First-principles data

Task: estimate the PBE0-D3(BJ)//ωB97X-D3(BJ) result for the gas-phase dissociative electron attachment e⁻ + TiCl4(CO) → TiCl3(CO)⁻ + Cl (remark: not checked against measurements).
Answer: thermodynamic energy threshold E_thr at 0 K 0.45 eV

Q: What does CCSD(T)//ωB97X-D3(BJ) give for the gas-phase EI fragmentation BeF2 + e⁻ → [BeF]⁺ + F + 2e⁻ (remark: not checked against measurements)?
A: The thermodynamic energy threshold E_thr at 0 K is 16.27 eV.

Task: estimate the rev-vdW-DF2 result for a parallel bilayer of HfS2 in AbC AbC stacking (sites lettered from the bottom, anions in capitals) (remark: not checked against measurements; sensitive to the choice of valence shells).
Answer: distance from the top atomic plane of the lower layer to the bottom atomic plane of the upper layer 2.944 Å

Q: What does harmonic transition-state theory on RPBE//rev-vdW-DF2 give for the reaction SiH2Br2* → SiH2Br* + Br* on Si-terminated hexagonal MoSi2(10-11) (remark: the saddle is mainly another motion than the bond's breaking; further bonds break past the saddle)?
A: The log10 of the reactive sticking coefficient at 300 °C is -9.0.

Q: What does HSE06 ΔSCF on r2SCAN+rVV10 geometries give for an N atom (bonded to 2 C, and to Al of the surface) of intact adsorbed imidazole on a-Al2O3 functionalized with OH at 7.2 groups/nm² (coverage 0.90 × 10¹⁴ cm⁻²) (remark: not checked against measurements; one small patch, and a learned potential made the glass; the surface is metastable, as it has a lower form)?
A: The core-level N 1s binding-energy shift (relative to N bonded to 2 C in gaseous imidazole) is 1.16 eV.

Task: estimate the PW6B95-D3(BJ)//ωB97X-D3(BJ) result for the gas-phase reaction CH3CH2SH + cyclo[CH2SiH2CH2SiH2] → CH3CH2SSiH2CH2SiH2CH3 (second reactant: a molecular model of a carbosilane ring of two Si; surface modeled: a low-k organosilicate) (remark: not checked against measurements).
Answer: H(products) − H(reactants) at 298 K -135.1 kJ mol⁻¹

Task: estimate the PBEsol result for ZnO (wurtzite), Mg content 33.3% of cation sites (-3% biaxially strained (0001) film, disorder represented by a single Zn32Mg16O48 SQS, concerted polarization flip through the flat-layered hexagonal structure).
Answer: P_sp (half the switching charge along c) 95.7 μC/cm²

Task: estimate the PBEsol on rescaled r2SCAN geometries result for an unsupported nanowire of diameter 0.92 nm with its axis along [110], made of TaP (tantalum phosphide) in No. 109 (20 atoms/cell, cell formula Ta10P10) (remark: not checked against measurements).
Answer: excess energy with respect to bulk at 0 K 1.105 eV atom⁻¹ and excess energy per unit nominal surface area at 0 K 2.63 J/m2